Nb₃B₄ (Immm), single-crystalline, (010) top surface, I ∥ [100], specularity parameter p = 0 at all surfaces by r2SCAN + a Boltzmann size-effect model (remark: not checked against measurements; its bulk resistivity comes from a calculation that missed its lab check) → ρ(295 K) of a square wire, w = h = 5 nm 25.0 μΩ·cm, ρ(295 K) of a square wire, w = h = 10 nm 16.1 μΩ·cm, ρ(295 K) of a square wire, w = h = 20 nm 11.8 μΩ·cm